Calculated properties

PBEsol gives GdBaS2 [R-3m] ((0001)-plane biaxial strain: -3.6%, cell clamped out of plane) a net magnetic moment of 1.73 μB per atom.
vdW-DF-cx gives Ag2SrS2 [I41/amd] a mean electron effective mass of 0.41 electron masses.
HSE06 predicts that Ni4BGe [P4/mmm] (keeping the Ni4BSi lattice) has a computed band gap of 0.00 eV.
PET-OMat-S (machine-learned potential) gives IrPd3 [P63/mmc] a volume of 15.1 Å³ per atom.
EAM (force field) gives FeCo3Pt [P21/m] (+1.5% biaxial strain in the (001) plane) an energy relative to the unstrained cell of 1.738 meV/atom and a mean in-plane stress, positive in tension of 1.408 GPa.
r2SCAN+D3(BJ) gives Mo3NbSe7Te [P3m1] (biaxial ε_∥ = +1%, (0001) plane) (remark: doubtful: the average over energy may be far from the value at the Fermi level itself, and can even change the other way) a density of states within about 0.4 eV of the Fermi level of 0.243 states/eV per atom.
r2SCAN+D3(BJ) gives tetragonal TiCaO3 (+1.5% strain along the [110] axis, no transverse cell relaxation) (remark: doubtful) a mean electron effective mass of 0.83 electron masses.
mBEEF gives TiIr3SiGe [P-6m2] (on the lattice of TiNi3SiGe) a density of states within about 0.2 eV of the Fermi level of 0.778 states/eV per atom.
HSE06 gives NbAg3SeTe3 [Ima2] (Cm configuration, 42% heteroatomic pairs) a density of 5.493 g/cm³, a mean distance to the nearest neighbour of 2.623 Å, a lattice constant a of 8.956 Å, a lattice constant b of 9.228 Å and a lattice constant c of 12.85 Å.
rev-vdW-DF2 predicts that Ti3S3Se2Te [P3m1] (on the lattice of Mo3S3Se2Te) has a density of states within about 0.2 eV of the Fermi level of 0.787 states/eV per atom.
HSE06 predicts that NiRuCoSi6 [P3m1] has a computed band gap of 0.00 eV.
PBEsol gives ZnAuLaCa [F-43m] a lattice constant a of 7.306 Å, a density of 7.517 g/cm³ and a mean distance to the nearest neighbour of 3.164 Å.
RPA@r2SCAN gives HgF [P63mc] an energy relative to the I4/mmm structure of 406.6 meV/atom.
HSE06 predicts that stannite Cu2CdSiTe4 [I-42m] (+2.4% biaxial strain in the (110) plane) has a computed band gap of 1.05 eV.
PBEsol gives LaBi [P4/mmm] (at 6 GPa) a density of states within about 0.2 eV of the Fermi level of 0.474 states/eV per atom.
HSE06 gives RbHSe [P21/m] a volume of 30.2 Å³ per atom.